LiO2Pr (P2_1/c, monoclinic), (001) slab, O-terminated, with LiPrO beneath, from the bulk band edges | HSE (remark: 4f levels left out) | ionization energy 6.0 eV
SSr4Te3 (P2/c, monoclinic), (010) slab, Sr2TeS-terminated, with 2 Sr beneath, from the bulk band edges | r2SCAN+rVV10 | ionization energy 4.4 eV
CdNaO4V (Cmcm, orthorhombic), (010) slab, terminated by 2 O, with Na beneath, from the bulk band edges | HSE | ionization energy 8.2 eV
NbO4V (C2/m, monoclinic), (001) slab, terminated by 2 O, with V beneath, from the bulk band edges | r2SCAN+U | ionization energy 5.2 eV
AgCuIn2Se2Te2 (C2, monoclinic), (20-1) slab, Se-terminated, with AgIn beneath, from the bulk band edges | r2SCAN+rVV10 | ionization energy 5.1 eV
As4Cd2SiSn (I-4, tetragonal), (001) slab, terminated by half a layer of As, with CdSi beneath, from the bulk band edges | r2SCAN+rVV10 | ionization energy 5.4 eV
Al2SiTe (I-42d, tetragonal), (101) slab, terminated by half a layer of Al, with Te beneath, from the bulk band edges | r2SCAN+rVV10 | ionization energy 5.0 eV
marcasite-type iron diselenide (Pnnm, orthorhombic), (100) slab, Se-terminated, with Fe beneath, from the bulk band edges | HSE | ionization energy 6.0 eV
MgZnSi2As4 (I-4), (101) surface, ending in half a plane of As over Zn, from the bulk band edges | HSE | ionization energy 5.1 eV
Ca3La2Si4 (P2_1/c, monoclinic), (11-1) slab, terminated by half a layer of Ca, with La beneath, from the bulk band edges | r²SCAN | ionization energy 2.2 eV
rubidium tetrachloromanganate(II) (I4/mmm, tetragonal), (110) slab, terminated by half a layer of Cl, with Rb2MnCl2 beneath, from the bulk band edges | r2SCAN+U+rVV10 | ionization energy 6.8 eV
Cd3ZnTe4 (I-42m), (110) surface, ending in Te over 2 Cd, from the bulk band edges | r2SCAN+rVV10 | ionization energy 5.5 eV